Simulation summary

the gas-phase dissociative ionization e⁻ + SbMe2(NEtMe) → SbMe2 + NEtMe⁺ (rearranged) + 2 e⁻ | r2SCAN-D4//ωB97X-D3(BJ) (remark: not checked against measurements) | thermochemical threshold energy at 0 K: 7.32 eV
gas-phase ion-pair formation e⁻ + LaH(OiPr)2 → La(OiPr)2⁺ + H⁻ + e⁻ | r2SCAN-D4//ωB97X-D3(BJ) (remark: not checked against measurements) | thermochemical threshold energy at 0 K: 6.68 eV
electron-impact ion-pair formation from gas-phase Cr(C6H6)(CO)2 producing Cr(C6H6)(CO)⁻ and CO⁺ | B2GP-PLYP-D3(BJ)//ωB97X-D3(BJ) (remark: not checked against measurements; a ground state's spin is unsure; spin-contaminated) | thermochemical threshold energy at 0 K: 15.54 eV
the gas-phase dissociative ionization e⁻ + WCl5(OtBu) → WCl5 + OtBu⁺ (rearranged) + 2 e⁻ | r2SCAN-D4//ωB97X-D3(BJ) (remark: not checked against measurements) | thermochemical threshold energy at 0 K: 9.06 eV
Si⁻ formation from gaseous Si(NiPr2) by electron attachment with loss of neutral NiPr2 | CCSD(T)//ωB97X-D3(BJ) (remark: not checked against measurements) | thermochemical threshold energy at 0 K: 2.48 eV
F-atom loss on electron ionization of gaseous HfF4(OH2) (products: HfF3(OH2)⁺ + F + 2 e⁻) | CCSD(T)//ωB97X-D3(BJ) (remark: not checked against measurements) | thermochemical threshold energy at 0 K: 13.18 eV
gas-phase dissociative electron attachment e⁻ + AlMe2(hmds) → AlMe2⁻ + hmds, hmds: bis(trimethylsilyl)amido | PBE0-D3(BJ)//ωB97X-D3(BJ) (remark: not checked against measurements) | thermochemical threshold energy at 0 K: 3.92 eV
the gas-phase dissociative ionization e⁻ + WO2(NEt2)2 → WO(NEt2)2⁺ + O + 2 e⁻ | B2GP-PLYP-D3(BJ)//ωB97X-D3(BJ) (remark: not checked against measurements) | thermochemical threshold energy at 0 K: 13.37 eV